First-principles data

Task: estimate the r²SCAN result for a defect pair of a C-on-O substitution and an interstitial H atom (C_O–H_i) in m-hafnium dioxide (O site surrounded by 3 Hf atoms averaging 2.08 Å away, m_tot(q = +3) = 0 μB, m_tot(q = +2) = 1 μB, q = +2 not in its ground-state configuration) (remark: it has rearranged away from the named sites; one charge is never the lowest (negative U); the host also self-traps holes; from an extrapolated curve; such barriers missed their lab check, and real ones can be far lower).
Answer: Marcus capture barrier (hole capture at charge +2) 1.96 eV